Computed values

r²SCAN+rVV10 predicts that an unsupported 8-cation-layer Hf<sub>0.5</sub>Zr<sub>0.5</sub>O<sub>2</sub> (110) slab cleaved from the monoclinic P21/c phase (alternating Hf/Zr planes, 3 extra O in peroxide form per face per 38 Å² cell) (remark: not checked against measurements) has a mean bond length of O bound to 3 cations (at the face with the higher vacuum level) of 2.08 Å, a mean Bader charge of O bound to 3 cations (at the face with the higher vacuum level) of -1.29 e, a mean bond length of peroxide O bound to 1 cation (at the face with the higher vacuum level) of 2.03 Å, a mean Bader charge of peroxide O bound to 1 cation (at the face with the higher vacuum level) of -0.56 e, a mean bond length of peroxide O bound to 2 cations (at the face with the higher vacuum level) of 2.17 Å and a mean Bader charge of peroxide O bound to 2 cations (at the face with the higher vacuum level) of -0.66 e.

r²SCAN+rVV10 predicts that a substrate-free film of 8 cation layers cut parallel to (001) from crystalline GeO<sub>2</sub> of the α-PbO<sub>2</sub> structure type (Pbcn) (indices based on a 4.3 × 5.3 × 4.8 Å unit cell, bare surfaces) (remark: not checked against measurements) has a mean bond length of O bound to 3 cations (at the surface) of 1.90 Å and a mean Bader charge of O bound to 3 cations (at the surface) of -1.27 e.